DFT results

crystal; space group; theory; remark; ΔEf [eV/atom]
Au3S4Zr; P-43m; DFT (r2SCAN); -; -0.5
KGaSnS4; I-4; DFT (PBEsol); -; -0.7
LuTeF; Cmcm; rev-vdW-DF2; -; -2.5
CrCu2; I4/mmm; MACE-MPA-0 (machine-learned potential); not the ground state; 0.2
Se2SnTe4Zn5; P3m1; DFT (r2SCAN); -; -0.5
HfInS2; R-3m; DFT (PBEsol); -; -1.2
Sr2ScBiO6; Fm-3m; SevenNet-0 (machine-learned potential); -; -2.4
TiInF6; R-3; DFT (r2SCAN); -; -3.2